r2SCAN+rVV10 run on Sr2SnGeSe5 [Cmc21, #36] finished: tin electric field gradient (Vzz) = -7.71 ×10²¹ V/m², EFG asymmetry parameter η at the Sn site = 0.03, germanium electric field gradient (Vzz) = 4.67 ×10²¹ V/m², EFG asymmetry parameter η at the Ge site = 0.84, Ge NQCC (absolute value) = 22.2 MHz, highest NQR transition frequency for Ge = 3.47 MHz
HSE06 run on Pb2ZnNiO6 [R3, #146] finished: calculated smallest direct gap = 0.85 eV